reaction Si2H6* → 2 SiH3* on Ni/Si-terminated NiSi(111) precovered with 6.9 Cl per nm², 1.16 nm² cell by harmonic transition-state theory on RPBE//rev-vdW-DF2 (remark: the surface itself rearranges; the layer rearranges into a higher form than its reference, and a lower one may exist; only an estimate, as no saddle converged) -> log10(k_rev/s⁻¹) at 300 °C, per site at unit coverages -2.4, decadic logarithm of the reactive sticking coefficient at 300 °C in the absence of blocking by the layer -24.6
zinc-blende GeSi in F-43m, C interstitial defect (C_i), ordered model, charge +1, 1 unpaired electron, no free-carrier scattering, 1e20 defects/cm³ by HSE06 (partly with r2SCAN force constants) + T-matrix and Boltzmann transport (remark: the same calculation in r2SCAN missed its lab check on dopants that give free carriers; leaves out scattering by the defect's spin or reorientation; from a small supercell, whose images affect the defect strongly; the real, disordered material conducts heat much less well) -> average rate of phonon scattering by defects at 0.5 THz from bond-stiffness changes alone 0.035 ns⁻¹, average rate of phonon scattering by defects at 1 THz from bond-stiffness changes alone 0.71 ns⁻¹, average rate of phonon scattering by defects at 1.5 THz from bond-stiffness changes alone 7.3 ns⁻¹, average rate of phonon scattering by defects at 2 THz from bond-stiffness changes alone 93 ns⁻¹, average rate of phonon scattering by defects at 3 THz from bond-stiffness changes alone 66 ns⁻¹, average rate of phonon scattering by defects at 4 THz from bond-stiffness changes alone 57 ns⁻¹
the reaction ZrBr4* + SiCl3* → ZrBr3* + SiBrCl3* on Si-terminated ZrSi2(021) (axes c < a < b) by rev-vdW-DF2 (remark: this method puts whole depositions too far uphill) -> ΔE of reaction with adsorbates at infinite separation 0.95 eV
bilayer of a-ZrO2 on top of a-Al2O3, O atom (bonded to 3 Zr at 2.09 to 2.21 Å; 2.5 Å from the defect's centre; 2.7 Å into the amorphous ZrO2 from the interface) at an O vacancy (charge -2; 4.2 Å into the amorphous ZrO2 from the interface) in a stack by HSE06 ΔSCF (remark: atoms' shifts narrowly missed their lab check; one small model of the interface) -> O 1s binding energy shift relative to the average inside the defect-free amorphous ZrO2 -0.64 eV
tungsten carbide in P-6m2, N interstitial defect (N_i), most stable site, N takes a site of C and pushes that atom out, N next to 1 C, host C displaced off the lattice sites, N taken from NH3 with release of H2 by RPBE on rescaled r2SCAN geometries (remark: not checked against measurements) -> energy of solution ΔE_sol (ZPE not included) 4.96 eV, heat of solution with the ZPE correction calculated in r2SCAN 4.62 eV
a 4-atom Ru cluster on α-cristobalite SiO2(101) with 4.9 Cl per nm², unreacted with the surface by HSE06+D3(BJ)//r2SCAN+rVV10 (remark: the same calculation in r2SCAN+rVV10 missed its lab check; may include a change of the surface itself; rests on an intact structure that is metastable against reacting with the surface; the flat form may be barely stable, or a saddle; the flat form isn't level) -> energy change on going from the flat-lying to the heaped or upright form -0.62 eV
Ta(CH3O)5 + Si2H6 → TaH(CH3O)4 + CH3OSiH2SiH3 (gas-phase ligand exchange) by ωB97M-V//ωB97X-D3(BJ) -> quantum tunnelling correction factor at 100 °C from the Eckart model for the highest transition state 1, quantum tunnelling correction factor at 200 °C from the Eckart model for the highest transition state 1, quantum tunnelling correction factor at 300 °C from the Eckart model for the highest transition state 1, quantum tunnelling correction factor at 400 °C from the Eckart model for the highest transition state 1
Ta at the Σ3(111)[1-10] coherent twin boundary in fcc Ir, substituting for Ir, 3.12 solute atoms per nm² by r2SCAN -> minimum Ta-Ir internuclear distance 2.71 Å, Bader charge of the Ta solute 1.76 e, GB expansion along the plane normal, referenced to the clean GB 0.04 Å
silicon in Fd-3m, Si-site O impurity at the 90-degree Shockley partial dislocation, Burgers vector 1/6⟨112⟩, line along ⟨110⟩, glide plane (111), core structure: glide set, with the double-period reconstruction, one defect per 15.4 Å of line by r2SCAN -> nearest-neighbor distance of O in bulk, q = 0 1.69 Å, net charge on the oxygen atom from Löwdin population analysis, for the bulk defect with total charge 0 -0.78 e, relaxation volume Ω_rel in the bulk for charge state 0 -13.0 Å3
a shorted capacitor of wurtzite Al0.67Sc0.33N (0001) between Ti-ended TiN(111) electrodes, 8 cation planes thick, ordered alloy with zigzag chains of the rarer cation, rock-salt TiN strained to fit the film, abrupt single-domain model, with Ru in place of the metal of the electrode's first plane at its top interface, polarized toward the top interface by LDA on r2SCAN+rVV10 geometries (remark: not checked against measurements; the electrode is strained by up to 5.6%) -> internal electric field along the film normal (positive along the polarization) 5.6 MV/cm
4H-SiC (P63mc) with a substitutional Zn concentration of 3.0×10²¹/cm³ (6.25% of Si lattice sites), periodic array of neutral dopants, site beside 4 C (hexagonal), at the undoped r2SCAN lattice, site symmetry 3m, no spin-orbit coupling by LAK on r2SCAN geometries (remark: not checked against measurements; another form is close in energy, and other methods may prefer it; its carriers are neither clearly free nor bound) -> shift on doping of the fourth-lowest level into which the conduction band edge splits (minority spin) 0.651 eV, spectral weight of the fourth-lowest level into which the conduction band edge splits (minority spin) 8 %
Mo–N(CH3)2 bond scission step Mo((CH3)3CN)2(N(CH3)2)2* → Mo((CH3)3CN)2(N(CH3)2)* + N(CH3)2* on an Mo(110) surface carrying 24.0 B atoms nm⁻², 1.75 nm² cell by harmonic transition-state theory on rev-vdW-DF2 (remark: this method missed its lab check on clean surfaces' barriers; the search may have missed a lower arrangement of the layer; may be too fast, as any rise to the separated fragments isn't counted) -> decadic logarithm of the forward rate coefficient in s⁻¹ at 200 °C 10.0, decadic logarithm of the forward rate coefficient in s⁻¹ at 300 °C 10.6, decadic logarithm of the forward rate coefficient in s⁻¹ at 400 °C 11.0
gaseous GaCl(NH3), name: amminechlorogallium by binary-encounter-Bethe (BEB) theory on G0W0 levels//ωB97X-D3(BJ) (remark: not checked against measurements) -> electron-impact ionisation rate coefficient for Maxwellian electrons at kT = 2 eV 5.3e-16 m³/s, electron-impact ionisation rate coefficient for Maxwellian electrons at kT = 3 eV 3.6e-15 m³/s, electron-impact ionisation rate coefficient for Maxwellian electrons at kT = 5 eV 2e-14 m³/s, electron-impact ionisation rate coefficient for Maxwellian electrons at kT = 10 eV 8.7e-14 m³/s
the reaction N2H4* → NH2NH* + H* on Ru(0001) precovered with 2.9 PF3 per nm², 1.02 nm² cell by harmonic transition-state theory on r2SCAN+rVV10//rev-vdW-DF2 (remark: the same calculation in rev-vdW-DF2 missed its lab check on clean surfaces' barriers; any barrier to entering the layer is left out) -> decadic logarithm of the reactive sticking coefficient at 300 °C in the absence of blocking by the layer 0.0
monoclinic HfO2 in P21/c, Sn on Hf's site next to Y on Hf's site, charge 0, spin 1/2, about C1 symmetry, nucleus: O with 1 Sn at 2.01 Å, 1 Hf at 2.10 Å, 1 O at 2.23 Å and 1 Y at 2.39 Å, 2.23 Å from the atom with the most spin by HSE06 -> p-orbital spin population in the atom's PAW sphere 0.307 electrons
the reaction Si3H8* → SiH3SiH2* + SiH3* on Co/Si-terminated CoSi(100) precovered with 8.5 Cl per nm², 1.17 nm² cell by r2SCAN+rVV10//rev-vdW-DF2 (remark: the same calculation in rev-vdW-DF2 missed its lab check on clean surfaces' barriers; the surface itself rearranges; the layer rearranges into a higher form than its reference, and a lower one may exist; the energy of spin polarization is rev-vdW-DF2's; no saddle, and the path may rise further; the slab's lower magnetic state isn't used) -> maximum energy along the proposed path relative to the separately adsorbed products 2.55 eV